filled skutterudite LaFe4As12 (space group Im-3) by r2SCAN => resistivity scaling figure of merit ρ_0 × λ 67.9 10⁻¹⁶ Ω m², ρλ figure of merit along the optimum axis 67.9 10⁻¹⁶ Ω m², resistivity scaling figure of merit ρ_0 × λ (worst axis) 67.9 10⁻¹⁶ Ω m², current spin polarisation (positive for majority spin) -53 %
(041)-oriented Cu1 Hf2 Si4 surface (space group Cmcm) by r²SCAN+rVV10 => work function Φ 4.92 eV
YMg2 Laves phase by r2SCAN => ρ_ph(300 K) along the best-conducting direction (r2SCAN, SOC-corrected where applicable) 38.92 μΩ cm
B1 Cu2 Ga1 Se4 (space group I-4) by Meep, on r²SCAN with the gap of HSE06 => wire-grid polarisation extinction ratio for 193 nm light 30.4 dB, WGP transmission T (λ = 193 nm) 26 %
rock-salt LaO (space group Fm-3m) by r²SCAN+rVV10 => B_0 139 GPa
La1 Pd2 Si1 (space group Pnma) by r2SCAN => density ρ 8.18 g/cc, signed distance to the hull of all other phases (positive above) 19 meV/atom, DOS(E_F) 0.40 per eV per atom
LiCu2Se2 (space group P-4m2) by r2SCAN => density ρ 5.05 g/cc, signed distance to the hull of all other phases (positive above) 34 meV/atom, crystal binding energy relative to isolated atoms 3.42 eV per atom, DOS(E_F) 0.43 per eV per atom
(100)-oriented Hg1 Rb2 Se4 Sn1 surface (space group I-42m) by r2SCAN => surface energy 0.22 J m⁻²
Hf2 O1 Zr1 (space group Cc) by LDA => density ρ 11.67 g/cc, signed distance to the hull of all other phases (positive above) 4 meV/atom, DOS(E_F) 0.33 per eV per atom
Ba2 S4 Zr1 (space group I4/mmm) by r²SCAN+rVV10 => heat of formation -2.25 eV per atom
Au1 K2 Sb1 (space group Cmcm) by r2SCAN => B_0 19 GPa
Hf3 Zn5 (space group Cmmm) by r²SCAN+rVV10 => heat of formation -0.18 eV per atom
Cd1 Te1 (space group P6_3mc) by HSE06 => net magnetic moment μ 0.00 μ_B/atom
(100)-oriented elpasolite Rb2KInF6 surface by r2SCAN => surface energy 0.31 J m⁻²
Cd2 Hg2 Mg1 Te5 (space group I-4m2) by r2SCAN => density ρ 6.11 g/cc, signed distance to the hull of all other phases (positive above) 4 meV/atom, crystal binding energy relative to isolated atoms 2.13 eV per atom
Ga5P3Se3 (space group Cc), carriers: electrons by HSE06 with spin-orbit coupling where it matters, at 300 K => density of states effective mass for electrons m_de with the HSE06 hybrid functional 1.35 mₑ
Co1 Ni1 Y1 (space group Imma) by r²SCAN+DMFT at 600 K with a fixed double counting, paramagnetic, from the conductivity under 0.5 eV => effective plasma frequency ω_p from the DMFT optical spectral weight below 0.5 eV 4.06 eV
BiInO3 (space group Pna21), gap: own, wavelength: 589, thickness: 500 by r²SCAN with independent particles and r²SCANh's gap => polarization anisotropy of the absorption onset 0.03 eV, α at λ = 589 nm 0.00 per μm, theoretical maximum solar cell efficiency for a film 500 nm thick 0.0 %, ion-clamped dielectric constant within the independent-particle approximation (IPA) 5.10, V-number 20.6
skippenite (Bi2TeSe2) (space group R-3m) by HSE06, on the structure from r²SCAN+rVV10, of the electrons alone, at long wavelengths => HSE06-calculated refractive-index anisotropy Δn 1.039, index of refraction calculated with HSE06 4.233
(10-11)-oriented As2 Mg1 Mn2 surface (space group P-3m1) by r2SCAN (remark: may be polar) => surface energy 0.96 J m⁻²
Co5 Ge1 (space group Cmmm) by r2SCAN => net magnetic moment μ 1.42 μ_B/atom
NbFeB (space group P-62m) by r2SCAN => heat of formation -0.51 eV per atom
Hg1 Sn1 Te4 Tl2 (space group I-42m) by r²SCAN+rVV10 => heat of formation -0.29 eV per atom
(11-20)-oriented Sr1 Zn5 surface (space group P6/mmm) by r2SCAN => surface energy 0.93 J m⁻²
Mg1 Se4 Zn3 (space group P-43m) by r²SCAN+rVV10 => density ρ 4.77 g/cc, signed distance to the hull of all other phases (positive above) 20 meV/atom, crystal binding energy relative to isolated atoms 3.18 eV per atom
Cu2 Rb1 S4 V1 (space group Ama2) by r2SCAN => net magnetic moment μ 0.00 μ_B/atom
B2 Ta1 W1 (space group Amm2) by the Boltzmann equation for a metal (on r²SCAN's electron-phonon coupling, with PBEsol's spin-orbit correction) => electron MFP at 300 K (r²SCAN, incl. SOC correction if any) 7.4 nm, resistivity due to electron-phonon scattering at 300 K 14.33 μΩ cm, ρ(300 K) for 8 nm × 8 nm wire (r2SCAN, SOC-corrected where applicable) 20.9 μΩ cm, τ_Drude (300 K, r2SCAN, SOC-corrected where applicable) 8.9 fs, r2SCAN electrical resistivity anisotropy ratio (max/min, including any SOC correction) 1.65, ρ_ph(300 K) along the best-conducting direction (r2SCAN, SOC-corrected where applicable) 11.74 μΩ cm
Fe4 Ni3 (space group P-1) by r2SCAN => maximum atomic magnetic moment μ_max 2.93 μ_B, saturation magnetic polarisation J_s 1.97 T, magnitude of the spin polarisation of the Fermi-level density of states 60 %, energy of the lowest non-ferromagnetic order relative to the ferromagnetic state 53 meV per magnetic atom
B6 Ba3 Ge2 O16 (space group P-1) by HSE06 => lattice thermal conductivity along the most conductive direction at 300 K from the Boltzmann transport equation with HSE06 2.63 W/m-K
Hf1 La1 Pd6 (space group Fm-3m), spin-orbit: if heavy by the Boltzmann equation for a metal (on r²SCAN's electron-phonon coupling, with PBEsol's spin-orbit correction) => resistivity due to electron-phonon scattering at 300 K 6.13 μΩ cm, ρ_ph(300 K) along the best-conducting direction (r2SCAN, SOC-corrected where applicable) 6.13 μΩ cm, r2SCAN electrical resistivity anisotropy ratio (max/min, including any SOC correction) 1.00, electron MFP at 300 K (r²SCAN, incl. SOC correction if any) 49.3 nm, τ_Drude (300 K, r2SCAN, SOC-corrected where applicable) 53.4 fs, ρ(300 K) for 8 nm × 8 nm wire (r2SCAN, SOC-corrected where applicable) 19.4 μΩ cm
O10 Sn2 Ti3 (space group Cmm2) by evGW0 from r²SCAN => evGW0 direct band gap 3.97 eV
(131)-oriented Ge2 Rh1 Sr1 surface (space group Cmcm) by r2SCAN (remark: perhaps lowered by a distortion) => surface energy 0.88 J m⁻²